Calculated properties

GaAlPBi (P1, no. 1); PET-OMat-S (machine-learned potential); ΔEf: -0.11 eV/atom